DFT results

compound; symmetry; theory; result
MgScTa2N4; P2/m; DFT-r2SCAN; "ε_1 at 633 nm -2.3; imaginary part of the dielectric constant at a wavelength of 633 nm 5.0"
lead selenide; #8; r²SCAN+rVV10; energy offset between the first and second valence bands 0.23 eV